one N atom on substrate-free graphene with a hexagonal six-vacancy cluster and O_C substitutions at its 6 rim sites by transition-state theory on rev-vdW-DF2 on r2SCAN+rVV10 geometries (remark: not checked against measurements; bonds of the sheet break open; only between two bound sites, not for getting free; leaving the opening costs more; rough, by a factor of ten or more; no tunnelling) → base-10 logarithm of the through-sheet barrier-crossing rate in s⁻¹ (from the landing position, 25 °C) 6.5, base-10 logarithm of the through-sheet barrier-crossing rate in s⁻¹ (from the landing position, 400 °C) 10.1
defect-free freestanding 1H-MoS2 monolayer with one F atom on it by transition-state theory on r2SCAN+rVV10 (remark: not checked against measurements; bonds of the sheet break open; the atom probably desorbs more easily than it passes; rough, by a factor of ten or more; no tunnelling) → base-10 logarithm of the through-sheet barrier-crossing rate in s⁻¹ (from the landing position, 25 °C) -41.4, decadic log of the Arrhenius prefactor (s⁻¹) for penetration from where it lands at 25 °C 11.5, base-10 logarithm of the through-sheet barrier-crossing rate in s⁻¹ (from the landing position, 400 °C) -11.8, decadic log of the Arrhenius prefactor (s⁻¹) for penetration from where it lands at 400 °C 11.6
one H2 molecule on free-standing graphene with a divacancy whose 4 rim atoms each carry one H by transition-state theory on RPBE-D3(0) on r2SCAN+rVV10 geometries (remark: not checked against measurements; rough, by a factor of ten or more; no tunnelling) → log10 of the through-sheet barrier-crossing rate (s⁻¹ per pore, from the gas phase at 1 bar, 25 °C) -34.1, log10 of the through-sheet barrier-crossing rate (s⁻¹ per pore, from the gas phase at 1 bar, 400 °C) -11.2
one Se atom on a free-standing hexagonal BN monolayer with one N atom and its three nearest neighbours removed and the 6 atoms at the pore edge replaced by O by transition-state theory on rev-vdW-DF2 on r2SCAN+rVV10 geometries (remark: not checked against measurements; the atom probably desorbs more easily than it passes; rough, by a factor of ten or more; no tunnelling) → base-10 logarithm of the through-sheet barrier-crossing rate in s⁻¹ (from the landing position, 25 °C) -10.8, base-10 logarithm of the through-sheet barrier-crossing rate in s⁻¹ (from the landing position, 400 °C) 1.4
one O atom on free-standing graphene with a six-atom hole (one ring) whose 6 rim atoms each carry one F by transition-state theory on r2SCAN+rVV10 (remark: not checked against measurements; only between two bound sites, not for getting free; rough, by a factor of ten or more; no tunnelling) → base-10 logarithm of the through-sheet barrier-crossing rate in s⁻¹ (from the landing position, 25 °C) -6.8, decadic log of the Arrhenius prefactor (s⁻¹) for penetration from where it lands at 25 °C 12.8, base-10 logarithm of the through-sheet barrier-crossing rate in s⁻¹ (from the landing position, 400 °C) 4.2, decadic log of the Arrhenius prefactor (s⁻¹) for penetration from where it lands at 400 °C 12.9
one C atom on free-standing monolayer 1H-MoS2 with two S vacancies, one in each face and as close as they can be by transition-state theory on HSE06-D3(BJ) on r2SCAN+rVV10 geometries (remark: not checked against measurements; only between two bound sites, not for getting free; rough, by a factor of ten or more; no tunnelling) → base-10 logarithm of the through-sheet barrier-crossing rate in s⁻¹ (from the landing position, 25 °C) 6.5, base-10 logarithm of the through-sheet barrier-crossing rate in s⁻¹ (from the landing position, 400 °C) 10.2